First-principles data

Formula & Space group & Functional & Remark & Total magnetic moment per atom [μ_B/atom] \\
\hline
Cl2F3HOSn2 & C2/m & r2SCAN+rVV10 & - & 0.0 \\
LaY2O4 & R-3m & DFT (r2SCAN) & the magnetic order is undecided & 0.1 \\
Ir2PTb & Pnma & DFT (r2SCAN) & 4f moments left out & 0.0 \\
SbSc3Te2 & Immm & r2SCAN+rVV10 & - & 0.0 \\
AlSe3Si2Zr3 & P2_1/m & DFT (r2SCAN) & - & 0.0 \\
Ga4O5 & C2/m & DFT (r2SCAN) & - & 0.0 \\
HLa8Pd8Sn4 & Amm2 & DFT (r2SCAN) & - & 0.0 \\
IrNiP6 & Pn-3 & DFT (r2SCAN) & - & 0.1 \\